Relaxed structures from a DFT study of interstitial Ta in MgZnSe2 (P-4m2)

They can include metastable forms and reference structures, such as a clean host or a free molecule. Learned potentials proposed many of the starting structures, and made any amorphous part.

A periodic cell (Mg12Se24TaZn12, charge +3, net moment 2 μB), relaxed in r2SCAN+rVV10 with forces of up to 0.17 eV/Å left:
49
Lattice="-4.0806 -8.1612 -5.8158 4.0806 -8.1612 5.8158 -8.1612 4.0806 5.8158" pbc="T T T"
Zn -6.146 -6.202 -2.905
Zn -2.002 -10.549 -2.764
Zn -2.029 -5.788 -2.761
Se -5.888 -4.093 -1.692
Se -2.048 -8.17 -1.636
Se -6.134 -8.162 -1.493
Se -1.979 -3.88 -1.452
Se -2.071 -12.437 -1.427
Mg -7.834 -4.11 -0.22
Mg -4.127 -8.197 0.031
Mg -4.031 -4.075 0.042
Se -0.03 -10.199 1.436
Se 0.086 -14.394 1.527
Se -4.087 -6.137 1.494
Se -0.076 -6.106 1.475
Se -8.201 -6.049 1.532
Ta -10.185 -4.09 1.533
Se -8.224 -2.138 1.522
Se -4.082 -2.013 1.5
Se 0.087 -1.933 1.546
Se -4.093 -10.224 1.559
Zn -6.11 -10.131 2.939
Zn -2.019 -10.138 2.86
Zn -6.044 -6.087 2.939
Zn -2.075 -6.138 2.914
Zn -6.043 -2.098 2.935
Zn -2.124 -2.007 2.959
Se 1.82 -8.165 4.181
Se -2.022 -4.071 4.233
Se -2.117 -8.168 4.288
Se -6.144 -8.122 4.291
Se -6.081 -4.085 4.3
Se -6.105 -0.054 4.285
Se -6.091 -12.246 4.482
Mg 3.81 -8.16 5.578
Mg -8.134 -8.188 5.82
Mg -4.124 -8.123 5.82
Mg -0.123 -8.122 5.831
Mg -8.111 -4.061 5.784
Mg -4.02 -4.071 5.814
Mg -8.076 0.02 5.839
Mg -4.099 -0.049 5.835
Mg -0.08 -4.086 5.856
Se -4.039 -6.101 7.372
Se -0.008 -6.109 7.385
Se -4.068 -2.059 7.395
Zn -6.152 -6.067 8.585
Zn -6.187 -2.089 8.607
Zn -2.023 -6.19 8.764

A periodic cell (Mg12Se24TaZn12, charge +1, net moment 2 μB), relaxed in r2SCAN+rVV10 with forces of up to 0.12 eV/Å left:
49
Lattice="-4.0806 -8.1612 -5.8158 4.0806 -8.1612 5.8158 -8.1612 4.0806 5.8158" pbc="T T T"
Zn -6.148 -6.236 -2.962
Zn -2.015 -10.489 -2.697
Zn -1.997 -5.823 -2.707
Se -5.909 -4.144 -1.688
Se -2.083 -12.483 -1.468
Se -2.077 -8.423 -1.419
Se -6.157 -8.141 -1.444
Se -1.978 -3.871 -1.405
Mg -7.848 -4.111 -0.173
Mg -4.132 -8.202 0.077
Mg -8.186 -8.134 0.089
Mg -4.056 -4.046 0.051
Se -0.126 -14.462 1.365
Se -0.025 -10.267 1.435
Se -7.994 -2.14 1.406
Se -4.096 -6.11 1.526
Se -0.059 -6.108 1.466
Se -4.041 -1.997 1.543
Se -4.114 -10.241 1.599
Se -8.194 -6.002 1.59
Se 0.078 -1.905 1.603
Ta -10.189 -3.861 1.739
Zn -2.013 -10.191 2.873
Zn -2.056 -6.114 2.907
Zn -6.053 -2.067 2.934
Zn -6.116 -10.179 3.018
Zn -6.088 -6.06 2.96
Zn -2.045 -1.979 2.968
Se 1.827 -8.22 4.144
Se -2.074 -8.165 4.255
Se -6.119 -8.115 4.319
Se -6.073 -4.055 4.346
Se -2.015 -4.065 4.266
Se -6.107 -0.022 4.341
Se -6.094 -12.212 4.514
Mg 3.81 -8.24 5.592
Mg -8.164 -8.257 5.796
Mg -4.066 -8.162 5.825
Mg -0.089 -8.132 5.832
Mg -8.138 -4.102 5.806
Mg -4.014 -4.067 5.84
Mg -0.045 -4.092 5.864
Mg -8.088 0.084 5.9
Se -4.037 -6.115 7.376
Se -0.069 -6.118 7.395
Se -4.049 -2.044 7.402
Zn -6.16 -6.131 8.585
Zn -6.172 -2.129 8.613
Zn -2.048 -6.127 8.843

A periodic cell (Mg12Se24TaZn12, charge -1), relaxed in r2SCAN+rVV10 with forces of up to 0.14 eV/Å left:
49
Lattice="-4.0806 -8.1612 -5.8158 4.0806 -8.1612 5.8158 -8.1612 4.0806 5.8158" pbc="T T T"
Ta -3.85 -8.377 -2.899
Zn -6.394 -5.831 -2.924
Zn -2.076 -10.223 -2.838
Se -2.125 -4.059 -1.702
Se -1.956 -12.323 -1.483
Se -6.153 -7.84 -1.549
Se -6.017 -3.916 -1.537
Se -2.299 -7.412 -1.146
Mg -0.147 -4.005 -0.194
Mg -8.02 -4.16 -0.109
Mg -0.12 -8.028 0.021
Mg -3.955 -3.998 0.033
Mg -3.991 -12.362 0.077
Mg -4.299 -8.125 0.232
Se -0.54 -1.865 1.156
Se -0.073 -10.116 1.449
Se -8.022 -2.094 1.419
Se -0.299 -14.273 1.544
Se -8.082 -6.172 1.516
Se -0.014 -5.944 1.498
Se -4.085 -10.255 1.556
Se -4.12 -6.032 1.659
Se -3.964 -2.079 1.663
Zn -9.828 -3.534 1.962
Zn -6.017 -2.083 2.825
Zn -6.125 -10.228 2.893
Zn -2.04 -10.08 2.911
Zn -2.012 -6.115 2.897
Zn 1.945 -10.163 2.951
Zn -6.132 -6.104 2.996
Zn -0.773 -2.315 3.898
Se -6.065 -12.269 4.234
Se 1.962 -8.06 4.184
Se -6.119 -8.209 4.308
Se -1.998 -8.111 4.314
Se -6.238 -4.051 4.335
Se -6.159 -0.018 4.267
Se -2.029 -4.233 4.459
Mg -8.171 -12.054 5.6
Mg -4.068 -8.175 5.8
Mg -4.167 -4.083 5.82
Mg -4.108 0.003 5.762
Mg 0.047 -8.313 5.889
Mg -8.112 -8.161 5.88
Se -0.166 -6.205 7.339
Se -4.2 -6.127 7.312
Se -4.065 -2.026 7.298
Zn -6.135 -1.988 8.65
Zn -2.19 -6.161 8.689

A periodic cell (Mg12Se24TaZn12, charge -3), relaxed in r2SCAN+rVV10 with forces of up to 0.10 eV/Å left:
49
Lattice="-4.0806 -8.1612 -5.8158 4.0806 -8.1612 5.8158 -8.1612 4.0806 5.8158" pbc="T T T"
Zn -5.891 -6.272 -3.03
Ta -4.009 -8.047 -2.779
Se -2.175 -12.198 -1.625
Se -5.935 -4.162 -1.572
Se -1.916 -4.209 -1.639
Se -5.894 -8.952 -0.994
Se -2.301 -8.75 -0.905
Mg -8.005 -4.047 -0.154
Mg -4.163 -12.09 -0.07
Mg -0.222 -12.105 -0.125
Mg -3.901 -4.122 -0.072
Mg -8.048 -8.261 0.047
Mg -0.166 -0.232 0.014
Mg -0.098 -8.157 0.064
Mg -4.163 -8.3 0.651
Se 0.125 -14.258 0.985
Se -7.99 -6.102 1.38
Se -8.063 -2.036 1.441
Se -4.118 -2.042 1.446
Se -0.019 -6.114 1.512
Se 0.016 -10.219 1.562
Se -4.068 -6.014 1.628
Se -0.054 -2.284 1.577
Se -4.149 -10.44 1.947
Zn -10.028 -4.92 1.973
Zn -2.246 -0.681 2.196
Zn -10.213 -2.307 2.739
Zn 2.044 -10.301 2.922
Zn -6.114 -6.036 2.949
Zn -6.088 -2.04 2.868
Zn -1.966 -10.251 3.025
Zn -2.001 -6.085 2.996
Zn -6.282 -10.294 3.128
Zn 1.962 -6.11 3.052
Se 1.93 -8.26 4.248
Se -2.086 -8.165 4.29
Se -6.198 -8.09 4.3
Se -2.13 -4.141 4.312
Se -6.208 -4.027 4.347
Se -5.974 -0.021 4.261
Se -6.168 -12.402 4.402
Mg -8.075 -0.014 5.735
Mg -4.139 -8.137 5.802
Mg -0.065 -8.084 5.819
Mg -4.074 -4.1 5.837
Se 0.032 -6.024 7.304
Se -4.073 -6.142 7.367
Se -4.162 -2.108 7.457
Zn -1.954 -6.122 8.667

A periodic cell (Mg12Se24TaZn12, charge -3, net moment 2 μB), relaxed in r2SCAN+rVV10 with forces of up to 0.11 eV/Å left:
49
Lattice="-4.0806 -8.1612 -5.8158 4.0806 -8.1612 5.8158 -8.1612 4.0806 5.8158" pbc="T T T"
Zn -6.145 -6.335 -3.154
Ta -4.063 -7.873 -2.722
Se -2.169 -12.415 -1.66
Se -6.036 -4.215 -1.59
Se -1.88 -4.207 -1.568
Se -2.216 -9.131 -0.979
Se -5.98 -8.975 -1.002
Mg -0.243 -12.087 -0.159
Mg -4.145 -11.963 -0.152
Mg -3.965 -4.18 -0.127
Mg -8.053 -4.013 -0.097
Mg -0.125 -8.242 0.032
Mg -8.082 -8.208 0.098
Mg -0.06 -0.133 0.106
Mg -4.074 -8.145 0.368
Se 0.132 -14.139 1.19
Se -4.086 -2.046 1.417
Se -0.031 -6.207 1.493
Se -8.062 -6.047 1.457
Se -8.014 -1.977 1.458
Se 0.029 -10.257 1.605
Se -4.061 -6.011 1.636
Se 0.028 -2.232 1.598
Se -4.132 -10.268 1.825
Zn -2.184 -0.792 2.232
Zn -10.031 -4.879 2.259
Zn -10.11 -2.28 2.807
Zn 2.061 -10.336 2.949
Zn -6.115 -6.036 2.946
Zn -6.028 -2.011 2.888
Zn -2.01 -10.295 3.008
Zn -6.229 -10.247 3.033
Zn 1.97 -6.3 3.002
Zn -1.985 -6.131 3.011
Se -2.112 -4.142 4.247
Se 2.001 -8.332 4.334
Se -2.069 -8.204 4.296
Se -6.207 -8.089 4.299
Se -6.201 -4.018 4.342
Se -5.985 0.017 4.283
Se -6.163 -12.315 4.372
Mg -4.13 -8.111 5.782
Mg -0.056 -8.067 5.826
Mg -4.043 -4.089 5.791
Mg -8.057 -0.038 5.824
Se -0.096 -5.939 7.226
Se -4.098 -6.118 7.348
Se -4.153 -2.122 7.422
Zn -2.018 -6.092 8.684

A periodic cell (Mg12Se24TaZn12, charge +5), relaxed in r2SCAN+rVV10 with forces of up to 0.16 eV/Å left:
49
Lattice="-4.0806 -8.1612 -5.8158 4.0806 -8.1612 5.8158 -8.1612 4.0806 5.8158" pbc="T T T"
Zn -2.095 -10.2 -2.906
Zn -6.562 -6.163 -2.636
Zn -2.05 -6.132 -2.602
Se -2.163 -12.245 -1.587
Se -6.131 -8.213 -1.564
Se -6.025 -4.094 -1.585
Se -2.086 -8.209 -1.511
Se -2.028 -4.048 -1.524
Mg -0.33 -12.025 0.012
Mg -8.091 -8.173 0.045
Mg -4.136 -8.152 0
Mg -7.883 -4.283 0.041
Mg -4.028 -4.148 0.029
Mg -0.029 -4.132 0.042
Mg -0.253 -0.277 -0.048
Mg -0.096 -8.125 0.062
Se 0.07 -14.319 1.423
Se -8.261 -1.991 1.437
Se -4.061 -10.195 1.523
Se -0.04 -6.121 1.542
Se -4.093 -2.053 1.47
Se -0.043 -10.157 1.567
Se -8.155 -6.173 1.624
Se -4.055 -6.163 1.561
Se -0.014 -2.106 1.552
Zn -6.14 -10.205 2.616
Zn -6.065 -5.688 2.675
Zn -2.071 -10.166 2.924
Zn 1.956 -10.21 2.918
Zn -2.009 -6.079 2.941
Zn 1.956 -6.118 2.896
Zn -2.074 -2.091 2.861
Zn -5.624 -2.051 3.259
Se 1.961 -8.158 4.22
Se -2.022 -8.147 4.261
Se -2.13 -4.062 4.276
Se -6.083 -12.156 4.402
Se -6.187 -8.245 4.4
Se -6.176 -4.065 4.392
Se -6.104 -0.003 4.376
Mg -0.104 -4.013 5.747
Ta -6.138 -10.2 5.829
Mg -0.009 -8.166 5.788
Mg -3.908 -7.843 5.781
Mg -4.072 -4.052 5.855
Se -0.025 -6.078 7.27
Se -4.154 -2.029 7.377
Se -4.108 -6.033 7.453
Zn -2.018 -6.578 8.442

A periodic cell (Mg12Se24TaZn12, charge -2, net moment 1 μB), relaxed in r2SCAN+rVV10 with forces of up to 0.13 eV/Å left:
49
Lattice="-4.0806 -8.1612 -5.8158 4.0806 -8.1612 5.8158 -8.1612 4.0806 5.8158" pbc="T T T"
Ta -3.935 -8.378 -2.919
Zn -6.45 -5.791 -2.891
Zn -2.119 -10.184 -2.846
Se -2.169 -4.043 -1.719
Se -1.938 -12.299 -1.49
Se -6.188 -7.784 -1.526
Se -6.062 -3.901 -1.47
Se -2.161 -7.383 -1.208
Mg -0.189 -4.023 -0.198
Mg -3.991 -12.329 0.048
Mg -0.091 -8.059 0.004
Mg -8.089 -4.138 -0.049
Mg 0.056 -12.247 0.082
Mg -4.161 -8.244 0.053
Mg -3.965 -4.024 0.053
Se -0.687 -1.955 1.133
Se -8.071 -2.05 1.445
Se -0.058 -10.117 1.473
Se 0.03 -5.973 1.49
Se -0.379 -14.237 1.553
Se -4.055 -10.259 1.578
Se -8.091 -6.154 1.56
Se -4.085 -6.134 1.587
Se -4.047 -2.09 1.673
Zn -9.941 -3.434 1.965
Zn -1.997 -6.143 2.849
Zn -6.113 -10.214 2.89
Zn -2.018 -10.093 2.946
Zn -6.079 -2.067 2.859
Zn 1.946 -10.122 2.996
Zn -6.078 -6.119 2.95
Zn -0.806 -2.328 3.834
Se -6.06 -12.276 4.196
Se 2.056 -8.036 4.23
Se -6.102 -8.205 4.315
Se -1.952 -8.108 4.324
Se -6.195 -4.079 4.326
Se -6.177 0 4.293
Se -2.031 -4.271 4.426
Mg -8.054 -12.147 5.743
Mg -4.036 -8.159 5.791
Mg -4.135 -4.079 5.814
Mg -4.104 0.041 5.779
Mg 0.113 -8.317 5.902
Se -0.182 -6.19 7.314
Se -4.211 -6.119 7.31
Se -4.045 -2.013 7.285
Zn -2.199 -6.172 8.673
Zn -6.109 -1.987 8.671

A periodic cell (Mg12Se24TaZn12, net moment 1 μB), relaxed in r2SCAN+rVV10 with forces of up to 0.13 eV/Å left:
49
Lattice="-4.0806 -8.1612 -5.8158 4.0806 -8.1612 5.8158 -8.1612 4.0806 5.8158" pbc="T T T"
Zn -6.38 -5.992 -3.011
Ta -3.341 -8.185 -2.733
Se -6.003 -8.179 -1.718
Se -1.969 -12.143 -1.612
Se -6.226 -4.079 -1.53
Se -1.997 -4.087 -1.514
Se -2.094 -8.304 -0.683
Mg -4.039 -12.145 -0.133
Mg -4.118 -4.119 -0.103
Mg -0.006 -12.283 -0.01
Mg -8.239 -4.103 0.084
Mg 0.198 -8.177 0.289
Mg -4.366 -8.137 0.345
Se -7.831 -6.264 1.345
Se -8.064 -1.975 1.439
Se -4.225 -2.049 1.407
Se -0.233 -2.002 1.447
Se -0.268 -14.343 1.473
Se 0.066 -6.003 1.545
Se -4.193 -10.295 1.615
Se 0.003 -10.325 1.605
Se -4.087 -5.996 1.618
Zn -9.824 -5.999 2.688
Zn -2.249 -2.189 2.754
Zn -2.091 -10.221 2.89
Zn -1.989 -6.096 2.859
Zn -10.003 -2.048 2.907
Zn -6.147 -2.027 2.906
Zn -6.182 -10.289 2.983
Zn 2.027 -10.24 2.952
Zn -6.063 -6.121 3.02
Se -2.042 -8.142 4.189
Se 1.953 -8.126 4.177
Se -6.055 0.027 4.25
Se -6.185 -12.309 4.346
Se -6.117 -8.206 4.314
Se -6.171 -4.051 4.325
Se -2.074 -4.071 4.268
Mg 3.937 -8.163 5.706
Mg -0.036 -8.141 5.749
Mg -3.98 -0.122 5.693
Mg -4.031 -8.123 5.754
Mg -4.088 -4.104 5.811
Mg -8.095 0.048 5.772
Se -0.168 -6.061 7.201
Se -4.147 -6.13 7.327
Se -4.06 -2.065 7.317
Zn -2.114 -6.096 8.671
Zn -6.078 -1.943 8.737

A periodic cell (Mg12Se24TaZn12, net moment 3 μB), relaxed in r2SCAN+rVV10 with forces of up to 0.15 eV/Å left:
49
Lattice="-4.0806 -8.1612 -5.8158 4.0806 -8.1612 5.8158 -8.1612 4.0806 5.8158" pbc="T T T"
Ta -3.521 -8.37 -2.902
Zn -6.315 -6.003 -2.925
Se -1.989 -12.092 -1.668
Se -6.055 -8.188 -1.657
Se -2.09 -4.048 -1.552
Se -6.226 -4.062 -1.476
Se -2.075 -7.77 -0.937
Mg -4.005 -12.16 -0.127
Mg -4.134 -4.109 -0.022
Mg -8.271 -4.167 0.137
Mg 0.102 -8.183 0.213
Mg -4.258 -8.083 0.257
Se -0.413 -2.059 1.268
Se -7.733 -6.31 1.361
Se -0.175 -14.302 1.495
Se -0.031 -10.312 1.549
Se -4.096 -10.234 1.543
Se -4.261 -2.043 1.477
Se 0.066 -6.056 1.567
Se -8.17 -2.063 1.557
Se -4.05 -6.008 1.667
Zn -9.786 -5.916 2.567
Zn -2.259 -2.17 2.813
Zn -6.099 -10.259 2.925
Zn -2.063 -10.217 2.93
Zn 2.009 -10.195 2.908
Zn -1.965 -6.107 2.915
Zn -10.163 -2.001 2.917
Zn -6.182 -2.056 2.963
Zn -6.008 -6.145 3.069
Se 1.969 -8.109 4.188
Se -6.124 -12.293 4.29
Se -6.084 -8.24 4.341
Se -2.031 -8.161 4.264
Se -2.055 -4.072 4.302
Se -6.082 0.011 4.286
Se -6.158 -4.082 4.367
Mg -8.204 -8.186 5.726
Mg -4.009 -0.158 5.745
Mg -8.173 -0.063 5.734
Mg -4.031 -8.213 5.828
Mg 0.002 -8.159 5.793
Mg -4.075 -4.137 5.839
Se -0.084 -6.069 7.241
Se -4.119 -6.173 7.342
Se -4.039 -2.103 7.347
Zn -2.072 -6.124 8.678
Zn -6.069 -1.935 8.746
Mg -4.154 -4.076 11.472

A periodic cell (Mg12Se24TaZn12, charge +2, net moment 3 μB), relaxed in r2SCAN+rVV10 with forces of up to 0.14 eV/Å left:
49
Lattice="-4.0806 -8.1612 -5.8158 4.0806 -8.1612 5.8158 -8.1612 4.0806 5.8158" pbc="T T T"
Zn -6.126 -6.202 -2.922
Zn -2.019 -10.446 -2.742
Zn -2.022 -5.909 -2.747
Se -5.905 -4.092 -1.688
Se -2.066 -12.394 -1.457
Se -6.135 -8.162 -1.495
Se -2.061 -8.182 -1.526
Se -1.992 -3.939 -1.495
Mg -7.851 -4.085 -0.204
Mg -4.129 -8.189 0.044
Mg -4.03 -4.075 0.028
Se -0.025 -10.208 1.432
Se 0.048 -14.397 1.489
Se -4.093 -6.123 1.51
Se -0.066 -6.09 1.479
Se -8.174 -6.049 1.511
Ta -10.187 -4.092 1.527
Se -8.172 -2.119 1.503
Se -4.077 -2.022 1.506
Se 0.039 -1.957 1.524
Se -4.103 -10.226 1.562
Zn -2.021 -10.147 2.851
Zn -6.076 -6.078 2.937
Zn -2.068 -6.12 2.913
Zn -6.066 -2.09 2.928
Zn -2.085 -2.008 2.94
Zn -6.112 -10.164 2.968
Se 1.831 -8.167 4.163
Se -2.102 -8.164 4.275
Se -6.134 -8.124 4.291
Se -6.083 -4.077 4.315
Se -2.024 -4.066 4.253
Se -6.104 -0.043 4.291
Se -6.096 -12.241 4.458
Mg 3.814 -8.19 5.589
Mg -8.139 -8.203 5.81
Mg -4.108 -8.14 5.821
Mg -0.106 -8.136 5.826
Mg -8.125 -4.053 5.794
Mg -4.025 -4.07 5.825
Mg -8.1 0.033 5.82
Mg -4.095 -0.027 5.839
Mg -0.057 -4.09 5.852
Se -4.034 -6.108 7.371
Se -0.011 -6.118 7.38
Se -4.063 -2.049 7.391
Zn -6.151 -6.092 8.589
Zn -6.178 -2.065 8.613
Zn -2.021 -6.154 8.794

A periodic cell (Mg12Se24TaZn12, charge +4, net moment 1 μB), relaxed in r2SCAN+rVV10 with forces of up to 0.20 eV/Å left:
49
Lattice="-4.0806 -8.1612 -5.8158 4.0806 -8.1612 5.8158 -8.1612 4.0806 5.8158" pbc="T T T"
Zn -2.084 -10.205 -2.889
Zn -6.508 -6.152 -2.662
Zn -2.056 -6.135 -2.659
Se -2.14 -12.246 -1.558
Se -6.131 -8.209 -1.557
Se -6.05 -4.083 -1.566
Se -2.077 -8.199 -1.506
Se -2.029 -4.058 -1.52
Mg -0.256 -12.078 0.021
Mg -8.104 -8.171 0.035
Mg -4.128 -8.151 -0.001
Mg -7.959 -4.223 0.031
Mg -4.041 -4.138 0.017
Mg -0.028 -4.127 0.042
Mg -0.189 -0.218 -0.033
Mg -0.08 -8.133 0.06
Se 0.031 -14.318 1.479
Se -4.069 -10.193 1.519
Se -0.031 -6.123 1.55
Se -4.083 -2.052 1.475
Se -0.003 -2.098 1.548
Se -8.22 -2.002 1.49
Se -0.039 -10.166 1.565
Se -8.173 -6.159 1.59
Se -4.058 -6.151 1.552
Zn -6.141 -10.215 2.661
Zn -6.09 -5.738 2.681
Zn -2.07 -10.166 2.921
Zn 1.964 -10.205 2.93
Zn -2.016 -6.089 2.944
Zn 1.974 -6.117 2.912
Zn -2.057 -2.083 2.861
Zn -5.693 -2.046 3.206
Se 1.98 -8.157 4.247
Se -6.179 -8.211 4.345
Se -2.034 -8.148 4.274
Se -2.115 -4.061 4.277
Se -6.093 -12.195 4.351
Se -6.17 -4.069 4.374
Se -6.113 0 4.362
Ta -6.138 -10.199 5.825
Mg -0.012 -8.165 5.789
Mg -3.958 -7.929 5.796
Mg -4.072 -4.053 5.844
Mg -0.09 -4.025 5.762
Se -0.033 -6.089 7.285
Se -4.126 -6.048 7.416
Se -4.147 -2.03 7.364
Zn -2.049 -6.507 8.475

A periodic cell (Mg12Se24TaZn12, charge +5), relaxed in r2SCAN+rVV10 with forces of up to 0.30 eV/Å left:
49
Lattice="-4.0806 -8.1612 -5.8158 4.0806 -8.1612 5.8158 -8.1612 4.0806 5.8158" pbc="T T T"
Zn -2.452 -10.423 -2.942
Zn -1.999 -6.512 -2.653
Zn -6.493 -6.127 -2.738
Se -2.054 -4.11 -1.725
Se -6.159 -8.179 -1.555
Se -6.21 -4.105 -1.461
Se -1.955 -12.226 -1.421
Se -2.014 -8.454 -1.346
Mg -4.092 -4.065 -0.08
Mg -0.031 -16.262 -0.034
Mg -4.199 -8.217 0.022
Mg -8.28 -4.119 0.045
Mg -0.026 -7.976 0.232
Se -3.941 -6.121 1.425
Se 0.086 -10.426 1.474
Se -4.251 -2.13 1.548
Se -8.344 -1.954 1.538
Se -0.237 -1.966 1.469
Se -4.169 -10.218 1.557
Se -8.229 -6.185 1.643
Se 0.016 -5.94 1.591
Se 0.027 -14.244 1.706
Zn -5.993 -5.682 2.424
Zn -6.188 -10.571 2.809
Zn -2.23 -2.081 2.935
Zn -2.26 -10.307 2.984
Zn -2.002 -6.015 2.953
Zn -6.218 -2.052 2.988
Se -1.854 -8.202 4.092
Se -6.18 -12.422 4.311
Se 1.982 -8.031 4.343
Se -6.282 -4.221 4.334
Se -2.099 -4.063 4.347
Se -6.126 -0.063 4.331
Mg -8.1 -6.558 4.385
Se -6.226 -8.431 4.681
Mg -3.786 -8.175 5.601
Mg -4.145 -4.134 5.814
Mg -0.01 -4.069 5.805
Mg -4.059 -0.066 5.841
Mg -8.167 0.082 5.779
Mg -0.031 -8.234 5.893
Ta -6.573 -8.345 7.151
Se -4.189 -6.285 7.293
Se -0.104 -6.131 7.29
Se -4.113 -2.103 7.357
Zn -2.078 -6.276 8.713
Zn -6.091 -1.929 8.742
Zn -6.026 -5.863 8.838

A periodic cell (Mg12Se24TaZn12, charge +4, net moment 1 μB), relaxed in r2SCAN+rVV10 with forces of up to 0.26 eV/Å left:
49
Lattice="-4.0806 -8.1612 -5.8158 4.0806 -8.1612 5.8158 -8.1612 4.0806 5.8158" pbc="T T T"
Zn -2.065 -10.204 -2.892
Zn -2.029 -6.134 -2.76
Zn -6.515 -6.171 -2.668
Se -6.108 -8.218 -1.563
Se -6.017 -4.097 -1.601
Se -2.001 -4.08 -1.559
Se -2.131 -12.233 -1.546
Se -2.056 -8.178 -1.543
Mg -0.254 -12.015 0.028
Mg -8.088 -8.189 0.036
Mg -4.094 -8.149 -0.012
Mg -0.065 -8.114 0.036
Mg -7.894 -4.301 0.025
Mg -4.007 -4.15 -0.014
Mg -0.005 -4.139 0.014
Mg -0.195 -0.273 -0.025
Se 0.105 -14.314 1.348
Se -8.238 -2.018 1.349
Se -4.045 -2.066 1.446
Se -4.084 -10.178 1.541
Se -4.025 -6.147 1.538
Se -0.005 -6.116 1.544
Se -0.041 -10.125 1.581
Se -8.139 -6.189 1.612
Se 0.008 -2.132 1.559
Zn -6.131 -10.184 2.738
Zn -6.048 -5.793 2.71
Zn -2.079 -10.154 2.921
Zn 1.966 -10.202 2.939
Zn -1.991 -6.081 2.932
Zn 1.987 -6.103 2.924
Zn -2.044 -2.106 2.869
Zn -5.648 -2.065 3.174
Se 1.993 -8.152 4.249
Se -2.02 -8.136 4.269
Se -2.108 -4.071 4.294
Se -6.086 -0.028 4.338
Se -6.065 -12.347 4.396
Se -6.153 -8.048 4.406
Se -6.149 -4.065 4.357
Ta -6.105 -10.2 5.634
Mg -0.001 -8.166 5.785
Mg -3.904 -7.861 5.819
Mg -0.081 -4.011 5.778
Mg -4.069 -4.042 5.863
Se -0.02 -6.091 7.273
Se -4.12 -2.025 7.403
Se -4.104 -6.023 7.458
Zn -2.015 -6.448 8.524

A periodic cell (Mg12Se24TaZn12, charge +3, net moment 2 μB), relaxed in r2SCAN+rVV10 with forces of up to 0.17 eV/Å left:
49
Lattice="-4.0806 -8.1612 -5.8158 4.0806 -8.1612 5.8158 -8.1612 4.0806 5.8158" pbc="T T T"
Zn -6.009 -6.191 -2.865
Se -6.17 -8.232 -1.567
Se -2.087 -4.067 -1.576
Se -2.017 -12.233 -1.505
Se -2.028 -8.207 -1.529
Se -5.968 -4.016 -1.481
Mg -4.109 -8.232 -0.086
Mg 0.009 -12.293 0.026
Mg -8.158 -4.086 0.025
Mg -0.004 -0.06 0.02
Mg -3.959 -4.426 0.216
Se -4.052 -2.095 1.33
Se 0 -14.326 1.514
Se -4.273 -10.228 1.474
Se -8.128 -6.152 1.483
Se -0.009 -6.132 1.485
Se 0.053 -2.093 1.494
Se -8.167 -2.049 1.524
Se 0.028 -10.202 1.639
Se -4.068 -6.382 1.665
Zn -2.359 -10.201 2.773
Zn -10.212 -2.163 2.842
Zn -1.946 -2.083 2.845
Zn -6.179 -6.173 2.939
Zn -10.147 -6.145 2.871
Zn -1.97 -6.14 2.895
Zn 1.982 -6.035 2.872
Zn -6.155 -2.09 2.872
Zn -6.24 -10.208 2.988
Se -6.099 -4.108 4.248
Se -2.051 -4.103 4.224
Se -6.09 -0.055 4.226
Se -6.13 -12.235 4.343
Ta 0.03 -10.229 4.286
Se -6.124 -8.175 4.341
Se -1.914 -8.248 4.323
Se 1.935 -8.239 4.302
Mg -0.016 -4.069 5.739
Mg -4.071 -8.224 5.8
Mg -8.137 -4.06 5.773
Mg -4.069 -4.03 5.763
Mg -4.103 -0.06 5.833
Mg -8.109 -0.013 5.77
Mg -0.011 -7.907 6.099
Se -3.858 -6.119 7.229
Se -4.136 -2.085 7.387
Se 0.08 -5.912 7.499
Zn -5.732 -6.132 8.598
Zn -1.967 -6.104 8.831

A periodic cell (Mg12Se24TaZn12, charge +2, net moment 3 μB), relaxed in r2SCAN+rVV10 with forces of up to 0.14 eV/Å left:
49
Lattice="-4.0806 -8.1612 -5.8158 4.0806 -8.1612 5.8158 -8.1612 4.0806 5.8158" pbc="T T T"
Zn -2.074 -10.138 -2.955
Zn -6.069 -6.113 -2.998
Se -6.13 -8.139 -1.602
Se -6.165 -4.103 -1.575
Se -2.041 -4.085 -1.552
Se -2.124 -12.247 -1.529
Se -2.035 -8.134 -1.546
Mg -8.149 -8.097 -0.059
Mg -4.097 -8.112 -0.08
Mg -4.106 -4.116 -0.084
Mg -0.026 -12.244 0.002
Mg -0.011 -8.176 -0.011
Mg -8.182 -4.093 -0.004
Mg -4.044 -11.951 0.227
Se 0.033 -14.283 1.478
Se -0.025 -10.195 1.506
Se -8.188 -6.125 1.538
Se -4.215 -6.114 1.487
Se 0.026 -6.086 1.508
Se -8.133 -2.039 1.488
Se 0.003 -2.015 1.47
Se -4.034 -9.973 1.664
Se -4.058 -2.252 1.653
Zn -2.245 -6.121 2.738
Zn 1.994 -10.243 2.858
Zn -6.164 -2.06 2.932
Zn -10.169 -2.03 2.857
Zn -1.954 -2.035 2.897
Zn -1.961 -10.193 2.953
Zn -6.083 -10.15 3
Zn -6.206 -6.097 2.965
Se -6.113 -12.252 4.236
Se -6.095 0.022 4.226
Se -6.134 -8.118 4.338
Se 1.966 -8.131 4.272
Ta 0.014 -6.108 4.281
Se -6.118 -4.068 4.328
Se -1.917 -4.101 4.335
Se -1.929 -8.112 4.362
Mg -8.138 0.059 5.743
Mg -8.147 -12.213 5.766
Mg -4.08 -8.129 5.843
Mg -4.059 -4.102 5.796
Mg 0.05 -8.436 6.035
Se 0.007 -6.117 7.172
Se -4.114 -6.09 7.343
Se -3.918 -2.009 7.252
Zn -5.871 -2.03 8.54
Zn -2.07 -6.112 8.657
